Calculated properties

[PBE] rhombohedral GaYN₂ (R3m): C33 = 250.1 GPa, C44 = 11.48 GPa, isotropic Poisson ratio (VRH) = 0.385
[PBEsol] hexagonal Cs₂ThF₆ (P-62m): C33 = 114.3 GPa, C44 = 12.70 GPa, isotropic Poisson ratio (VRH) = 0.326, longitudinal acoustic velocity (polycrystalline average) = 3.356 km s⁻¹, transverse sound velocity v_t of the polycrystalline aggregate = 1.705 km s⁻¹, θ_D from elastic constants = 213.6 K
[LDA] tetragonal Ag₂YInSe₄ (I-4): C33 = 73.36 GPa, C44 = 7.63 GPa, isotropic Poisson ratio (VRH) = 0.441, longitudinal acoustic velocity (polycrystalline average) = 3.485 km s⁻¹, transverse sound velocity v_t of the polycrystalline aggregate = 1.134 km s⁻¹, θ_D from elastic constants = 127.5 K
[PBEsol] tetragonal Ag₂AlGaTe₄ (I-4): C33 = 60.89 GPa, C44 = 20.97 GPa
[PBE] Ca2NH (P-3m1): C33 = 103.6 GPa, C44 = 7.63 GPa
[PBE] rhombohedral ordered In₀.₅Al₀.₅Sb (R3m): C33 = 82.99 GPa, C44 = 20.99 GPa, isotropic Poisson ratio (VRH) = 0.264, empirically estimated Vickers hardness = 3.561 GPa, longitudinal acoustic velocity (polycrystalline average) = 3.904 km s⁻¹, transverse sound velocity v_t of the polycrystalline aggregate = 2.212 km s⁻¹
[rev-vdW-DF2] trigonal W₃MoSe₅Te₃ (P3m1): C33 = 49.39 GPa, C44 = 17.74 GPa, isotropic Poisson ratio (VRH) = 0.198
[GFN1-xTB (tight binding)] trigonal W₂Nb₂Se₇Te (P3m1): C33 = 133.8 GPa, C44 = 9.09 GPa, isotropic Poisson ratio (VRH) = 0.313
[PBE] rhombohedral Li₂CdSnGa₂ (R3m): C33 = 59.84 GPa, C44 = 18.16 GPa, isotropic Poisson ratio (VRH) = 0.316, longitudinal acoustic velocity (polycrystalline average) = 3.375 km s⁻¹, transverse sound velocity v_t of the polycrystalline aggregate = 1.752 km s⁻¹, θ_D from elastic constants = 208.0 K
[PBE] hexagonal ordered TiTe₀.₂₅Se₀.₇₅ (P-6m2): C33 = 208.8 GPa, C44 = 114.9 GPa, isotropic Poisson ratio (VRH) = 0.237, longitudinal acoustic velocity (polycrystalline average) = 5.619 km s⁻¹, transverse sound velocity v_t of the polycrystalline aggregate = 3.298 km s⁻¹, θ_D from elastic constants = 410.7 K
[PBEsol] hexagonal scandium nitride (P6₃mc), on the lattice of InN: C33 = 127.7 GPa, C44 = 58.60 GPa, isotropic Poisson ratio (VRH) = 0.277, longitudinal acoustic velocity (polycrystalline average) = 7.316 km s⁻¹, transverse sound velocity v_t of the polycrystalline aggregate = 4.065 km s⁻¹, θ_D from elastic constants = 540.9 K; vs measured: unstrained ScN (Fm-3m): Debye temperature 721 K
[PBE+D3(BJ)] trigonal ordered GeS₀.₅Se₁.₅ (P3m1): C33 = 33.46 GPa, C44 = 10.53 GPa